ZnO (P63mc) with Hf on 2.78% of the Zn sites (1.2×10²¹ cm⁻³), periodic array of neutral dopants, at the undoped r2SCAN lattice, no spin-orbit coupling by TASK on r2SCAN geometries (remark: not checked against measurements) => ε_F − ε_c 1.602 eV